Computed values

We ran r2SCAN-L on Mn2Co4PdPtNi8 [No. 121] and found that its calculated band gap is 0.00 eV.

We ran LDA on a sheet of Ge2Sb2Se5 [P-3m1] (2 layers) and found that its calculated band gap is 0.26 eV.

When the (010) face of zirconium cobalt sulfide (Zr2CoS4) [No. 8] (film thickness 3.6 Å) is calculated with HSE12s, the calculated band gap is 0.96 eV.

When ruthenium gallium germanide (Ru6GaGe) [No. 187] is calculated with rev-vdW-DF2, the calculated band gap is 0.00 eV.